Computed values

Formula, Symmetry, experimental value, Functional, Result
Nb2ReTc, Fm-3m, -, r2SCAN meta-GGA, density 12.09 g/cm³; formation energy ΔEcp relative to the most competing phases -2 meV/atom; cohesive energy 7.06 eV/atom; density of states at the Fermi level 0.28 per eV per atom
Ag2Te3S, P-3m1, -, r²SCAN+rVV10, density 7.19 g/cm³; formation energy ΔEcp relative to the most competing phases 54 meV/atom; cohesive energy 2.82 eV/atom; density of states at the Fermi level 0.21 per eV per atom
AsTeI, #12, -, r²SCAN+D4, density 5.62 g/cm³; formation energy ΔEcp relative to the most competing phases -28 meV/atom
zinc monosulfide, #156, "ZnS (phase not stated): density = 4.09 g/cm³ (298 K, CVD), cohesive energy = 3.18 eV per atom (printed per chemical bond, four bonds per atom pair)", r2SCAN meta-GGA, density 4.13 g/cm³; formation energy ΔEcp relative to the most competing phases -599 meV/atom; cohesive energy 3.19 eV/atom